Formula  Space group  Functional  Remark  Result
NbCrRuZn  F-43m  DFT-r2SCAN  -  nearest-neighbour bond length d(Cr–Zn) 2.67 Å; nearest-neighbour bond length d(Nb–Cr) 2.67 Å; nearest-neighbour bond length d(Nb–Ru) 2.67 Å
zinc zirconium fluoride ZnZr2F11  C2/c, #15  DFT-r2SCAN  -  magnetic moment per atom 0.07 Bohr magnetons per atom
Nb-Au-Zn compound Nb2AuZn  P2_1/m, #11  DFT-r2SCAN  -  Bader partial charge averaged over Nb sites 0.68 e; Bader partial charge averaged over Au sites -1.15 e; Bader partial charge averaged over Zn sites -0.21 e
Mn-Pt compound MnPt3  P6_3/mmc, #194  DFT-r2SCAN  metallic, and in good metals electrons carry most of the heat  B/G 3.00; speed of longitudinal sound waves 4.24 km s⁻¹; transverse elastic wave velocity vt 2.04 km s⁻¹; mean sound velocity vm 2.29 km s⁻¹; θD 276 K; minimum lattice thermal conductivity κ_min 0.76 W/(m K)
thallium calcium oxide Tl2Ca3O6  Pbam, #55  DFT-r2SCAN  -  nearest-neighbour bond length d(Tl–O) 2.10 Å; nearest-neighbour bond length d(Ca–O) 2.30 Å
barium gallium arsenide BaGaAs  C2/m, #12  r²SCAN+rVV10  -  L* value 67; colour parameter a* 0.00; b* coordinate in CIELAB colour space -5; CIELAB chroma C* 5
Ba-Au-Al compound Ba3AuAl4  Pmmn, #59  DFT-r2SCAN  -  ε1 at 633 nm 0.90; imaginary part of the relative permittivity at 633 nm 18
V-Mn-Ru compound V2MnRu  P4/mmm, #123  DFT-r2SCAN  -  nearest-neighbour bond length d(V–Mn) 2.57 Å; nearest-neighbour bond length d(V–Ru) 2.60 Å
Ca-Cu-Al compound Ca2CuAl  R3m, #160  r²SCAN+rVV10  -  elastic constant C11 57.0 GPa; elastic constant C12 25.1 GPa; elastic constant C13 18.0 GPa; elastic constant C33 26.1 GPa; elastic constant C44 10.4 GPa; elastic constant C14 4.9 GPa
cesium holmium magnesium chloride CsHoMgCl6  P312, #149  DFT-HSE06  4f levels left out  calculated min. direct gap 6.83 eV
Ba-Ag-In compound BaAg2In2  Pnma, #62  DFT-r2SCAN  -  Bader partial charge averaged over Ba sites 1.27 e; Bader partial charge averaged over Ag sites -0.63 e; Bader partial charge averaged over In sites -0.01 e
Ti3Fe4Ge2Si2  Immm, #71  DFT-r2SCAN  -  μ0M 0.59 T; spin polarisation P(EF) -20 %
Nb-Ru-Ir-Zn compound NbRuIrZn  F-43m, #216  DFT-r2SCAN  -  average volume per atom 14.7 Å^3/atom
thallium palladium fluoride TlPd2F5  Imma, #74  DFT-r2SCAN  -  ΔEf -1.57 eV atom⁻¹
calcium phosphide CaP3  C2/m, #12  DFT-r2SCAN  -  me* 0.40 mₑ
KSb5S8  Pc  r²SCAN+rVV10  -  occupation n_3p per K atom 6.0; DOS-weighted average of E − E_VBM over occupied K 3p states -13.00 eV; occupation n_5s per Sb atom 1.8; DOS-weighted average of E − E_VBM over occupied Sb 5s states -8.12 eV; occupation n_5p per Sb atom 2.4; occupation n_3p per S atom 4.6